Calculated properties

compound, space group, case, functional, maximum first-shell S–neighbour separation r_max [Å], volume change [%]
MoSnS4, "Cmmm, no. 65", pressure: 3 GPa, DFT (r2SCAN), 2.875, -2.998